Simulation summary

TiZr2S5Se (Cm), -2.25% isotropic strain within the (001) plane | r2SCAN+D3(BJ) | a-axis lattice constant 12.97 angstrom | unit-cell parameter b 3.531 angstrom | unit-cell parameter c 8.675 angstrom | mass density 4.059 g/cm³ | mean nearest-neighbour distance 2.494 angstrom | minimum distance from S to its nearest neighbors 2.424 angstrom
C6H16O4P2 (P-1), at 8 GPa | GLLB-SC | calculated energy gap 5.05 eV
vanadium cobalt germanide VCoGe2 (P4/nmm), -0.5% isotropic strain within the (001) plane | MS1 | calculated energy gap 0.00 eV
tungsten chromium platinum carbide WCr2PtC (P4/mmm) | rMGGAC | net spin moment 0.00 Bohr magnetons per atom